Task: estimate the PBEsol result for MgO6V2Zn [#38] (magnetic moments in a 120° spiral).
Answer: largest spin moment on one atom 0.998 μB and energy relative to the parallel start -0.770 meV per V atom

Q: What does SevenNet-l3i5 (machine-learned potential) give for Hg4S2Se3Zn [#119]?
A: The lowest optical phonon at the zone centre (negative if imaginary) is 18.05 cm⁻¹.